Simulation summary

Task: estimate the r2SCAN meta-GGA result for the fcc Rh(111) / 7 atomic planes of N-terminated WC-type TaN(0001) / fcc Rh(111) junction (films in order from the bottom, supercell of 16/13/16 surface cells, strained ≤ 1% to match, close-packed rows of each film at 14° then 14° to those of the film below, lower and upper leads as twin variants) (remark: this method missed its lab check; an idealized interface; it has moments that may be an artifact).
Answer: work of adhesion (between the TaN and the upper Rh) 2.54 J/m²

Q: What does optB86b-vdW give for a 5-layer stack of BN in Ab Ca Bc Ab Ba stacking (site letters run upward through the stack, cations lowercase and anions uppercase) (remark: not checked against measurements)?
A: The spacing between the facing atomic planes of layers 1 and 2 (from the bottom) is 3.258 Å, the spacing between the facing atomic planes of layers 2 and 3 (from the bottom) is 3.250 Å, the spacing between the facing atomic planes of layers 3 and 4 (from the bottom) is 3.247 Å and the spacing between the facing atomic planes of layers 4 and 5 (from the bottom) is 3.271 Å.